First-principles data

La2Fe2GaGe3 (P1)
functional: r²SCAN
formation energy: -0.58 eV/atom

Ni3TiO5 (P3)
functional: r²SCAN+U
formation energy: -1.88 eV/atom

NiBF6 (P-1)
functional: r²SCAN+U
formation energy: -2.40 eV/atom

BaCoGaN2 (I4/mmm)
functional: r²SCAN
formation energy: -0.53 eV/atom

Ir4B (P21/m)
functional: r²SCAN
formation energy: -0.12 eV/atom

La3Co4Ni11 (Cmmm)
functional: r²SCAN
formation energy: -0.16 eV/atom

BaW2O7 (C2/c)
functional: r²SCAN
formation energy: -2.64 eV/atom

AlVBO5 (P21/c)
functional: r²SCAN+U
formation energy: -2.79 eV/atom